Simulation summary

At the r2SCAN level, Eu2Ag2Al (Immm) shows a formation energy from the elements of -0.34 eV/atom.

According to PET-OMAD-S (machine-learned potential), Ta₃Ga₂ (P4/mbm, no. 127) has a formation energy from the elements of -0.33 eV/atom.

At the SevenNet-l3i5 (machine-learned potential) level, BaAg₂SiS₂Te₂ (C2, no. 5) ((001) in-plane biaxial strain of +2.4%) shows a volume of 29.1 Å^3/atom.

According to HSE06, PdNiGe (P4/nmm) (+0.5% uniaxial strain along [001]) has a volume of 13.4 Å^3/atom.

At the HSE06 level, SrPtNi (Imma, no. 74) (remark: without LO-TO splitting) shows a highest optical phonon frequency at Γ of 192 cm-1.

At the HSE06 level, Ti₄In₃ (P6/mmm, no. 191) shows a volume of 18.9 Å^3/atom.

According to LDA, Sn8PbSi (I-4) has a volume of 31.7 Å^3/atom.

According to LAK, heazlewoodite-type Ni₃Se₂ has a calculated bandgap energy of 0.00 eV.

According to PBEsol, Ga₄PSb₃ (Cmmm, no. 65) has a bulk modulus K of 69 GPa.

According to SevenNet-l3i5 (machine-learned potential), K₃BiF₆ (R3, no. 146) has a volume of 20.9 Å^3/atom.

According to r2SCAN, BeHg2ZnTe4 (R3m) (+1.2% biaxial strain in the (10-10) plane) has a total energy per atom referenced to zero strain of 2.164 meV/atom and an average in-plane stress (σxx + σyy)/2 (tensile > 0) of 0.945 GPa.

At the LDA level, half-Heusler HfIrSb (F4̄3m, no. 216) shows a volume of 20.1 Å^3/atom.

At the r2SCAN+D3(BJ) level, 1T-VS2 (P-3m1) shows a min. optical phonon freq. at Γ (imag. as negative) of 137.4 cm-1.

At the r2SCAN level, Hf₂NbSb (P4/mmm, no. 123) shows an a-axis lattice constant of 3.636 Å, a c-axis length of 6.242 Å, a mass per unit volume of 11.50 g/cm³ and a mean distance to the closest neighbouring atom of 2.999 Å.

According to r2SCAN, LaAg₂GeSi (I4mm, no. 107) (under biaxial strain of +2.4% in the (001) plane, other dimensions fixed) has a N(E) within ~0.2 eV of EF of 0.268 states/eV per atom, a total energy per atom referenced to zero strain of 14.40 meV/atom and an average in-plane stress (σxx + σyy)/2 (tensile > 0) of 4.375 GPa.

At the r2SCAN level, BaSr₂Ga₃ (P1̄, no. 2) shows a max. Γ phonon freq. (computed cell) of 220.6 cm-1 and an enthalpy of mixing ΔH_mix from the R3̄m end members BaGa and SrGa of 2.704 meV/atom.

At the SG4 level, Ti₂AlAg (P4/mmm, no. 123) shows a N(E) within ~0.4 eV of EF of 1.133 states/eV per atom, a max. Γ phonon freq. (computed cell) of 322.3 cm-1 and an enthalpy of mixing ΔH_mix from the P4/mmm end members TiAl and TiAg of -7.438 meV/atom.

At the PBEsol level, VTaGe₄ (C2/m, no. 12) (at 5 gigapascals) shows a min. optical phonon freq. at Γ (imag. as negative) of 140.7 cm-1.

According to PBEsol, HgZn4SeTe4 (Cm) (+1.5% biaxial strain in the (001) plane, other dimensions held) has a total energy per atom referenced to zero strain of 4.206 meV/atom and an average in-plane stress (σxx + σyy)/2 (tensile > 0) of 1.560 GPa.

At the HSE06+D3 level, Ga₄Te₃Se (P3m1, no. 156) ([0001]–[112̄0] shear strain: +1.5%) shows a min. optical phonon freq. at Γ (imag. as negative) of 14.09 cm-1.

According to r2SCAN+SOC, Li₂BaCaSb₂ (P3̄m1, no. 164) has a volume of 28.0 Å^3/atom.

At the OFR2 level, WMoSi2C4 (P3m1) (remark: doubtful: it includes the strain energy of another functional's geometry) shows a formation energy from the elements of 0.14 eV/atom.

According to LDA, YIrH6 (R-3m) has an electron effective mass of 0.49 m_e.

At the PBEsol level, MgW₂Si₂ (P4/mbm, no. 127) shows a volume of 14.5 Å^3/atom.